First-principles data

Crystal; Symmetry; Case; Theory; Result
hexagonal BaMg3Se4; No. 194; -; DFT-r2SCAN; theoretical Eg^dir 2.165 eV
orthorhombic TiMoGe; No. 25; -; DFT-PBEsol; V/N 15.3 Å³/atom
orthorhombic Cs2GeP2; No. 72; (100) in-plane biaxial strain of -3.6%, no out-of-plane cell relaxation; DFT-HSE06; theoretical VBM–CBM gap 1.91 eV
orthorhombic CsRbCaBrI3; No. 44; -; DFT-PBEsol; me* 0.33 mₑ